Ge3Si5C5Sn3 in R3m, +3% biaxial strain in the (0001) plane by PET-OMat-S (machine-learned potential) => cell volume per atom 17 Å3/atom
WHfO₅ in Pmm2, +2% biaxial strain parallel to (001) by DFT (PBEsol) => cell volume per atom 14 Å3/atom